Simulation summary

When the reaction CH3OH* → CH3O* + H* on Ru(0001) precovered with 1.9 (MeCp) per nm² (1.59 nm² cell) is calculated with harmonic transition-state theory on optB88-vdW//rev-vdW-DF2 (remark: the same calculation in rev-vdW-DF2 missed its lab check on clean surfaces' barriers), the base-10 logarithm of the forward reaction rate constant in s⁻¹ at 200 °C is 8.0, the base-10 logarithm of the forward reaction rate constant in s⁻¹ at 300 °C is 8.8, the base-10 logarithm of the forward reaction rate constant in s⁻¹ at 400 °C is 9.3 and the lg(k$_{rev}$/s⁻¹) at 300 °C, site-normalised, unit coverages is 1.8.

We ran r2SCAN molecular dynamics on the recoil ejection of O from the surface of bare anatase TiO2(101) (PKA: outermost O, 2 O-Ti bonds to the surface, recoil energy 9.531 eV at polar angle 25° from the outward normal, random unblocked azimuth, 1.16 nm² cell, 0 K, single MD trajectory) and found that its normal component of the O kinetic energy after 6.16 fs is 5.55 eV, its normal component of the O kinetic energy after 12.83 fs is 2.96 eV, its normal component of the O kinetic energy after 23.12 fs is 1.69 eV, its normal component of the O kinetic energy after 34.39 fs is 0.99 eV and its normal component of the O kinetic energy after 51.13 fs is 0.58 eV.

We ran DD-PBE0 on r2SCAN geometries on an extra Fe atom in organosilicate glass (SiCOH) with CH$_{2}$ as a quarter of its bridges (-1 charge state, Fermi level at the middle of the gap, averaged over supercells using the most stable site in each) (remark: not checked against measurements; the glass is a bond-switching model) and found that its dissolution energy with respect to a free Fe atom is 1.57 eV.

When Co on Zr's site in monoclinic ZrO2 (P21/c) (charge 0, spin 5/2, about C1 symmetry, nucleus: O with 1 Co at 2.14 Å and 2 Zr at 2.26 to 2.29 Å, 2.14 Å from the atom with the most spin) is calculated with hybrid DFT (HSE06), the Fermi contact hyperfine coupling a$_{iso}$ of ¹⁷O is -18.0 MHz, the A$_{dip}$(¹⁷O) (A∥ = A$_{iso}$ + 2A_dip) is -24.3 MHz, the ¹⁷O C$_{Q}$ is -14.4 MHz, the η$_{Q}$ is 0.25, the spin density integrated over the atom's Voronoi cell is 0.936 electrons and the atomic s spin population ρ$_{s}$ (PAW sphere) is 0.017 electrons.

When SiI$_{3}$(ads) → SiI$_{2}$(ads) + I(ads) on CoSi$_{2}$(110) with mixed Co/Si termination is calculated with optB88-vdW//rev-vdW-DF2 (remark: the same calculation in rev-vdW-DF2 missed its lab check; no saddle, as the path falls straight to the products), the maximum energy along the proposed reaction path, relative to the adsorbed reactant is 0.14 eV.

When a Si dangling bond (backed by three C) with B in place of the Si near the interface of SiO2 on the polar faces of 4H-SiC (model 3) (0.7 Å into the 4H-SiC from its (0001) silicon-face interface with SiO$_{2}$ (interface 1)) is calculated with hybrid DFT (HSE06) (remark: one site in one model), the total spin magnetic moment (q = -2) is 0.00 μ_B, the distance from the B atom to its nearest bonded neighbor, C, in the -2 charge state is 1.683 Å and the IAO charge of the B atom, charge state -2 is -0.23 e.

We ran r2SCAN+rVV10 on AlN in the flat-layer P6_3/mmc-type hexagonal structure (planarity imposed), with B on 8.33% and Gd on 8.33% of cation sites (zero external stress, random alloy modelled by one Al$_{40}$B$_{4}$Gd$_{4}$N$_{48}$ SQS) (remark: not checked against measurements) and found that its ΔE relative to wurtzite is 284.8 meV per formula unit.

When the etch step (*O)SiF3 + HF(g) → *OH + SiF4(g) (HF breaking the last Si-O back bond, with a neighbouring group of the surface as the proton's relay; once the site has reacted with 2 HF; the site also has a dative bond to *NH2) on a-Si$_{2}$N$_{2}$O slab carrying 1.7 NH$_{2}$, 3.4 OH and 3.4 NH per nm² of surface (Si site (starting bonds F 1.64, F 1.64, F 1.67, N 1.74, O 1.77 Å) whose 1.77 Å bond is broken, cell area 1.18 nm²) is calculated with transition-state theory on RPBE//r2SCAN+rVV10 (remark: r2SCAN+rVV10 missed its lab check on barriers; a higher saddle may lie on the way; its edge-sharing tetrahedra may be unusually reactive; one patch of a glass that a learned potential made; one site of one small amorphous model; other bonds change too; the reference surface relaxed to a lower form; the surface is metastable, as it has a lower form), the log10 of the rate of passage through the TS in s⁻¹ per free site from the gas-phase reactant at 1 Torr and 250 °C is -8.5, the log10 of the rate of passage through the TS in s⁻¹ per free site from the gas-phase reactant at 1 Torr and 600 °C is -4.2, the decadic logarithm of the barrier-crossing rate constant in s⁻¹ from the adsorbed state at 25 °C is -10.8 and the decadic logarithm of the barrier-crossing rate constant in s⁻¹ from the adsorbed state at 250 °C is -0.9.

We ran HSE06 ΔSCF on an added Sn atom (bonded to 3 O at 2.07 to 2.28 Å; 0.8 Å into the amorphous InGa3Zn2O8 from the interface) at Sn on Ga's site with added H (charge 0; 1.1 Å into the amorphous InGa3Zn2O8 from the interface) in a stack of amorphous Al2O3 on amorphous InGa3Zn2O8 (remark: atoms' shifts narrowly missed their lab check; one small model of the interface) and found that its Sn 3d5/2 core level to amorphous InGa$_{3}$Zn$_{2}$O$_{8}$ VBM energy separation (calibrated to one measured peak) is 483.81 eV.

When H trapped at a vacancy of Si in TaSi2 (P6222) (H next to 2 Ta and 2 Si) is calculated with r2SCAN+rVV10 on rescaled r2SCAN geometries (remark: not checked against measurements), the binding energy E$_{b}$ between the vacancy and the H interstitial (zero-point vibrations omitted, positive if binding is favourable) is 0.99 eV and the H–vacancy binding energy (relative to interstitial H, positive for attraction, with r2SCAN ZPE correction) is 1.02 eV.

When polar orthorhombic (Pca21) HfO2 with Mg on 6.25% of the cation sites and compensating vacancies on 3.12% of the O sites (clamped to the polar phase's (001) plane at -2% biaxial strain, in its own lowest orientation, one quasi-random Hf30Mg2O62 cell) is calculated with HSE06 on r2SCAN+rVV10 geometries (remark: not checked against measurements), the HOMO energy relative to the polar Pca2_1 film, anion-aligned is -0.09 eV and the ΔE$_{C}$ relative to the polar Pca21 film (aligned at the anions) is -0.16 eV.

We ran CCSD(T)//ωB97X-D3(BJ) on the gas-phase protolysis PtH(CH3)2Cp + H2 → PtH2(CH3)Cp + CH4 (remark: the same calculation in ωB97M-V missed its lab check on activation energies; part of the path wasn't followed, so the barrier may be higher; its basis overbinds saddles with such heavy atoms, so the barrier is probably too low) and found that its activation enthalpy at 298 K relative to the separated reactants on the singlet surface is 190.2 kJ mol⁻¹.